Calculated properties

PBEsol (partly with r2SCAN force constants) + T-matrix and Boltzmann transport run on 3C-silicon carbide (F-43m), point defect Li_C, charge +1, 2 unpaired electrons, Li relaxed off the site, like an interstitial beside a vacancy, no free-carrier scattering (remark: the same calculation in r2SCAN missed its lab check on dopants that give free carriers; the defect's scattering is probably a little low; leaves out scattering by the defect's spin or reorientation; may not be converged in the phonon mesh; rough, as it's largely extrapolated to long waves; from a small supercell, whose images affect the defect strongly; rough, as an atom is too loosely held to be harmonic; sensitive to a small gap between the defect's levels) finished: lattice thermal conductivity at 300 K (1e21 defects/cm³) = 13.8 W/(m K)